Computed values

| Crystal | Space group | System | Theory | Density of states within about 0.4 eV of the Fermi level [states/eV per atom] |
|---|---|---|---|---|
| NbIr<sub>4</sub>Al<sub>5</sub> | P4/mmm, no. 123 | Sn<sub>Al</sub> center (site 3 of 3), site fraction 1/20 | HSE06 | 0.247 |
| Mg<sub>2</sub>Y<sub>2</sub>Cu | C2/c, no. 15 | neutral V<sub>Mg</sub> center, 30-atom supercell | LDA | 0.887 |